Calculated properties

Pca21 ZrO2 with N replacing 1.56% of the anions and H replacing 1.56% of the anions, fully relaxed (zero stress), Zr32O62NH supercell, single ferroelectric domain, Voigt axes 1 ∥ long lattice vector and 3 ∥ P counted from fluorite by r2SCAN+rVV10 (remark: not checked against measurements) => piezoelectric stress constant e33 -1.45 C m⁻², piezoelectric stress constant e31 -1.55 C m⁻², piezoelectric stress constant e32 -1.83 C m⁻², piezoelectric stress constant e15 -0.24 C m⁻², piezoelectric stress constant e24 0.68 C m⁻²
rutile SnO2 (P4_2/mnm), F_O-Zn_Sn complex, lowest-energy configuration for each charge state by HSE06 hybrid DFT (remark: not checked against measurements) => P_min (q = -1, E_F at VBM), lowest principal value of the elastic dipole tensor P_ij (P > 0 for expansion) 0.2 eV, intermediate principal value of the elastic dipole tensor (positive = expansive) for charge state -1, Fermi level at the VBM 1.5 eV, largest principal elastic dipole component, q = -1, Fermi level referenced to and set at the VBM (positive sign for lattice dilation) 5.6 eV
cubic AlAs (F-43m), constant hydrostatic P = 4 GPa, tension ∥ [111], other σ_ij relaxed, σ and ε referenced to the state under P alone by RPBE => true tensile stress at 1% strain 1.31 GPa, true tensile stress at 2.5% strain 3.25 GPa, true tensile stress at 5% strain 6.40 GPa, true tensile stress at 7.5% strain 9.32 GPa, true tensile stress at 10% strain 11.9 GPa, true tensile stress at 12.5% strain 14.1 GPa
hexagonal Ti5Si3 (P6_3/mcm), S_i diffusion, along the [001] axis of most rapid transport, exposed to H2S and H2 at 1 bar each, treated as a dilute solid solution with no compound precipitation by PBEsol + harmonic transition-state theory on rescaled r2SCAN geometries and vibrations (remark: not checked against measurements; a lower path may have been missed; beyond the dilute limit, so only a formal value) => common logarithm of the permeability coefficient in atoms per metre per second at 100 °C 16.1, common logarithm of the permeability coefficient in atoms per metre per second at 400 °C 17.4, common logarithm of the permeability coefficient in atoms per metre per second at 800 °C 18.0
MoO2Br2(ads) → MoOBr2(ads) + O(ads) on Mo(110) at a CO precoverage of 10.7 nm⁻², slab cell with a surface area of 1.12 nm² by harmonic transition-state theory on optB88-vdW//rev-vdW-DF2 (remark: the same calculation in rev-vdW-DF2 missed its lab check on clean surfaces' barriers; the saddle has no imaginary mode on a rigid slab; any barrier to entering the layer is left out; may be too fast, as any rise to the separated fragments isn't counted; further bonds break past the saddle) => log₁₀ of the reaction probability per gas-surface collision at 300 °C, without blocking by the layer -2.7
H-covered diamond(111), neutral P atom on C's site, A_cell = 0.88 nm² by r2SCAN+rVV10 (remark: a carrier lies partly on the slab's underside; a state is metallic, and so sensitive to the k-mesh; charges from the smooth valence density) => Bader charge of the P atom (in the second atomic layer) 2.86 e, Bader charge of the P atom (in the third atomic layer) 2.90 e, Bader charge of the P atom (in the fourth atomic layer) 2.96 e, Bader charge of the P atom (in the eighth atomic layer) 2.98 e
MoO2Br2 on the Si-terminated tetragonal MoSi2(112) surface at an initial H coverage of 7.3 atoms/nm², slab cell with a surface area of 1.24 nm² by RPBE//rev-vdW-DF2 (remark: the same calculation in rev-vdW-DF2 missed its lab check on clean surfaces; the surface itself rearranges; the layer rearranges into a higher form than its reference, and a lower one may exist) => adsorbate binding energy (negative = attractive) -0.87 eV
amorphous In-Ga-Zn-O (In:Ga:Zn = 4:1:1), O atom (neighbours In at 2.19 Å (which has 5 O), In at 2.25 Å (5 O), In at 2.29 Å (5 O), In at 2.32 Å (6 O); 1.68 Å from the defect) at an O vacancy (charge +2; the missing O was bonded to 4 In; nearest metals In at 2.0 Å, In at 2.3 Å, In at 2.5 Å, In at 2.6 Å and In at 3.1 Å), broadened by 1 eV, energy scale aligned to the experimental peak of ZnO by r2SCAN with half a core hole (remark: not checked against measurements; a learned potential made the glass; includes a lasting rearrangement of the glass) => O K-edge XANES peak height (absolute cross section, peak 1 of 3) 1.34 Mb, maximum cross-section σ_max of O K-edge absorption peak 2 of 3 0.88 Mb, O K-edge XANES peak cross-section (peak 3 of 3) 0.49 Mb
reaction 2 Ni(dmap)2(g) + SiH3CH3(g) → Ni2Si(s) + 2 Hdmap(g) + 2 CH3N(CH3)CH2C(CH3)O(g) + 3/2 H2(g) + CH3(g), Hdmap: 1-dimethylamino-2-propanol, dmap: 1-dimethylamino-2-propoxide by optB88-vdW//rev-vdW-DF2 (remark: this method missed its lab check, putting depositions too far uphill) => reaction energy from total electronic energies 1.12 eV, free energy of reaction, ΔG_r, at 200 °C and a partial pressure of 1 bar for each gas -2.43 eV, free energy of reaction, ΔG_r, at 300 °C and a partial pressure of 1 bar for each gas -3.10 eV, free energy of reaction, ΔG_r, at 400 °C and a partial pressure of 1 bar for each gas -3.76 eV
amorphous indium gallium oxide with an atomic In:Ga ratio of 1:1, O atom (bonded to 2 In and 1 Ga; 3.33 Å from the defect) at an O vacancy (charge 0; the missing O was bonded to 1 In and 2 Ga; nearest metals Ga at 1.4 Å, In at 1.9 Å, Ga at 2.2 Å, In at 3.6 Å and Ga at 3.7 Å) by LAK on r2SCAN geometries (remark: such values missed their lab check; a learned potential made the glass) => electric quadrupole coupling constant C_Q of the O-17 nucleus 3.52 MHz
4H-SiC (P6_3mc), B_Si-Cl_C complex, 4H polytype, charge +1, spin 1/2, on the hexagonal site of C and the quasi-cubic site of Si, about C1 symmetry, nucleus: Cl with 3 Si at 2.20 to 2.48 Å and 1 B at 2.36 Å, part of the defect, 2.48 Å from the atom with the most spin by r2SCAN on HSE06 geometries (remark: the sign means little, as η is near 1) => ³⁵Cl quadrupole coupling constant 18.6 MHz
amorphous indium zinc oxide with an atomic In:Zn ratio of 1:1, Zn atom (neighbours O at 1.87, 1.93 and 2.15 Å; H at 1.54 Å; nearest metal Zn at 2.83 Å; 1.54 Å from the defect) at an O vacancy with one H 3.6 Å away (charge -1; as H on metal; the missing O was bonded to 1 In and 3 Zn; the metals nearest to the vacant site are In at 2.0 Å, Zn at 2.1 Å, In at 2.4 Å, In at 2.6 Å and Zn at 3.1 Å) by r2SCAN meta-GGA (remark: such values missed their lab check; a learned potential made the glass; it may ionize in a larger cell; metals trap two of the electrons, and in HSE06 such forms are almost never as stable as charge +1) => nuclear quadrupole coupling constant C_Q of ⁶⁷Zn 36.6 MHz, asymmetry parameter η of the electric field gradient tensor 0.60
the reaction Al(iPr-amd)(C2H5)* → Al(iPr-amd)* + C2H5* on Al-terminated NiAl(100), iPr-amd: N,N'-diisopropylacetamidinate by r2SCAN+rVV10//rev-vdW-DF2 (remark: this method puts whole depositions too far uphill) => reaction energy at infinite separation of the adsorbed species -0.06 eV
the gas-phase dissociative electron attachment e⁻ + CrO2(OH)(OiPr) → CrO2(OH) + OiPr⁻ by ωB97M-V//ωB97X-D3(BJ) (remark: not checked against measurements; the double hybrid and the other functionals disagree) => thermodynamic threshold energy at 0 K 1.15 eV
Zr at the coincidence interface of Mo(110) with bcc Ta(110), most stable site, one solute atom per 0.63 nm², matched at 9:8 surface cells, rotated by 19.5°, Ta strained by 1.1% and 1.1% by r2SCAN meta-GGA (remark: an idealized interface, with no sites tried inside the Ta; an atom of the conductor has entered the other material) => minimum Zr-Mo distance from the solute 2.76 Å, atoms-in-molecules (AIM) charge of the Zr solute atom 1.18 e, Hirshfeld magnetic moment of the Zr solute 0.00 Bohr magnetons, volume of the Voronoi polyhedron around the Zr solute 16.3 Å^3
bilayer WSSe with the Se–Se interface (S–W–Se/Se–W–S) and AbA BcB stacking, out-of-plane pressure of 8 GPa, stacking labeled bottom to top, anions in uppercase by r2SCAN+rVV10 (remark: not checked against measurements) => vdW gap d_vdW (atomic plane to atomic plane) 2.783 Å, potential step ΔV (upper minus lower vacuum) -107.6 mV, rigid-layer shear mode frequency 29.0 cm⁻¹, rigid-layer breathing mode frequency 52.5 cm⁻¹, splitting between the two highest valence bands at K 147 meV, avg. ESP at upper-layer atoms minus avg. ESP at lower-layer atoms -103.8 mV